DFT results

MoOCl3 adsorbed on Mo(110) precovered with 10.7 O per nm², 1.12 nm² cell
functional: rev-vdW-DF2
remark: the layer rearranges into a higher form than its reference, and a lower one may exist; an adsorbed state may be short-lived; it may split as it lands; a ligand has nearly left the adsorbed molecule; the layer has a lower arrangement that the search missed
nearest-neighbour distance from adsorbate Mo to surface Mo: 2.61 Å
shortest interfacial Cl–Mo bond, adsorbate Cl to surface Mo: 2.53 Å
shortest interfacial O–Mo bond, adsorbate O to surface Mo: 2.07 Å
longest Mo-Cl bond length in the adsorbate: 2.95 Å
r(Mo–O) within the adsorbate: 2.00 Å